Q: What does HSE06 ΔSCF on r2SCAN geometries give for a N_O center in c-In2O3 (charge -1, atom: O with 4 In at 2.14 to 2.30 Å, 2.9 Å from the defect) (remark: such values missed their lab check)?
A: The core-level O 1s binding-energy shift (relative to the perfect crystal) is -0.67 eV.

Task: estimate the optB88-vdW//rev-vdW-DF2 result for *CH3C(CH)CC(CH2)CH3 + *O → *CH3C(CH)CC(CH)CH3 + *OH on Ru(10-11) (remark: the same calculation in rev-vdW-DF2 missed its lab check).
Answer: activation barrier from the separately adsorbed reactants 1.39 eV

Q: What does r2SCAN give for an O atom (bonded to 1 In and 2 Ga; 3.57 Å from the defect) at interstitial H (charge +1; as a hydroxyl; nearest metals Zn at 2.4 Å, Zn at 2.6 Å, In at 2.7 Å, In at 2.7 Å and In at 2.8 Å) in amorphous In-Ga-Zn-O (In:Ga:Zn = 2:2:1) (remark: such values missed their lab check; a learned potential made the glass)?
A: The quadrupole coupling C_Q of ¹⁷O is 5.43 MHz and the field-gradient asymmetry η is 0.29.

Task: estimate the optB88-vdW//rev-vdW-DF2 result for *RhCl(CO)2 + *Al → *Rh(CO)2 + *AlCl on Rh(111) (remark: this method puts whole depositions too far uphill).
Answer: reaction energy (each species adsorbed separately) -0.75 eV

Q: What does ωB97M-V//ωB97X-D3(BJ) give for the gas-phase encounter complex of Si(CH3)3(OCH3) and Si(OH)(OSiH3)3 leading to Si(OH)(CH3)3 and Si(OCH3)(OSiH3)3 (singlet; second reactant: a molecular model of a lone silanol; surface modeled: silica) (remark: not checked against measurements)?
A: The enthalpy at 298 K relative to the separated reactants is -41.8 kJ/mol.

Q: What does ωB97X-D3(BJ) give for gaseous CoCl(CO)3⁻ (doublet, anion of: tricarbonylchlorocobalt)?
A: The largest C-Co-Cl angle is 114 degrees.

Q: What does non-spin-polarized r2SCAN+rVV10//rev-vdW-DF2 in VASP give for the reaction NH* + O* → OH* + N* on Mo(110) (remark: the same calculation in rev-vdW-DF2 missed its lab check; these minima needn't be the lowest)?
A: The forward barrier from the local minimum just before the transition state is 1.593 eV and the reverse barrier from the local minimum just after the transition state is 0.647 eV.

Q: What does LAK give for BaNiO3-type TiBaSe3 (r2SCAN-optimized geometry) (remark: without dispersion, so weakly bound layers or chains may lie too far apart; its Fermi surface is small, so slight doping could change this greatly)?
A: The product ρλ of resistivity and mean free path (constant mean free path, along a) is 229 ×10⁻¹⁶ Ω m², the product ρλ of resistivity and mean free path (constant mean free path, along c) is 115 ×10⁻¹⁶ Ω m² and the product ρλ of resistivity and mean free path (constant mean free path, from the conductivity's mean over directions) is 172 ×10⁻¹⁶ Ω m².

Task: estimate the HSE06 (partly with r2SCAN force constants) + T-matrix and Boltzmann transport result for Sn on Ga's site in wurtzite GaN (P63mc) (charge +1, no free-carrier scattering, averaged over directions) (remark: the same calculation in r2SCAN missed its lab check on dopants that give free carriers; the defect's scattering is probably a little low).
Answer: threshold defect concentration (lowering the lattice thermal conductivity at 300 K by 10%) 1.9e+19 cm⁻³ and threshold defect concentration (lowering the lattice thermal conductivity at 300 K by 50%) 2.8e+20 cm⁻³

Q: What does PBEsol give for randomly placed Nb atoms on Si sites in NbSi2 (P6222) (3.2 per 100 lattice sites, or 5% of the Si sites)?
A: The shortest distance from Nb to the nearest Nb is 2.70 Å, the shortest distance from Nb to the nearest Si is 2.55 Å and the shortest distance from Si to the nearest Si is 2.48 Å.

Q: What does PBEsol on r2SCAN geometries give for antimony on an indium site at an antiphase domain boundary lying on (110) in InAs (No. 216) (laterally displaced from the ideal structure, net charge 0 e (e > 0)) (remark: not checked against measurements; the reference site may not be converged)?
A: The segregation energy (on the site nearest the fault plane, negative if bound) is -0.298 eV.

Q: What does r2SCAN + defect scattering theory give for an Al_Ti center in TiAl2 (No. 65) (a < b setting) (remark: not checked against measurements)?
A: The residual resistivity in the dilute limit (averaged over directions) is 38.4 μΩ cm per at.%, the residual resistivity in the dilute limit (along a) is 27.5 μΩ cm per at.%, the residual resistivity in the dilute limit (along b) is 40.9 μΩ cm per at.% and the residual resistivity in the dilute limit (along c) is 46.7 μΩ cm per at.%.

Task: estimate the r2SCAN+rVV10 result for wurtzite Al0.67Sc0.33N with La on 16.7% of the cation sites ((0001) film at -1% biaxial strain, one quasi-random Al24Sc16La8N48 cell).
Answer: volume per cation site 25.85 Å³, c/a ratio 1.543, mean internal parameter u 0.3947 and mean in-plane stress (positive if tensile) -2.0 GPa

Task: estimate the HSE06 on r2SCAN geometries result for an O atom (bonded to 1 In, 1 Ga and 2 Zn; 2.79 Å from the defect) at an O vacancy (charge 0; the missing O was bonded to 2 In and 2 Ga; nearest metals In at 1.6 Å, Ga at 2.0 Å, Ga at 2.4 Å, In at 2.6 Å and Zn at 2.9 Å) in am-InGaZnO4 (remark: such values missed their lab check; a learned potential made the glass).
Answer: quadrupole coupling C_Q of ¹⁷O -2.29 MHz

Task: estimate the B2GP-PLYP-D3(BJ)//ωB97X-D3(BJ) result for dissociative electron attachment to gas-phase AlCl2Br yielding AlCl2⁻ + Br (remark: not checked against measurements).
Answer: thermochemical threshold energy at 0 K 1.95 eV

Q: What does BEEF-vdW on rescaled rev-vdW-DF2 geometries give for Ag in place of one Si atom 2.5 Å below the Si-terminated tetragonal WSi2(112) surface (remark: the same calculation in rev-vdW-DF2 missed its lab check on pure metals)?
A: The substitution energy (Ag taken from solid Ag, Si returned to solid Si) is 3.05 eV and the segregation energy (from the like site 4.4 Å deep, negative if this site is favored) is -0.11 eV.